Calculations on AgBaSF (space group P4/nmm, no. 129) with HSE06 yield a calculated least direct gap of 2.50 eV, a density of 5.79 g/cm³ and an energy above competing phases of -10 meV/atom.
Calculations on Zr3N3SF (space group R-3m, no. 166) with r2SCAN+rVV10 yield a calculated band gap of 1.20 eV.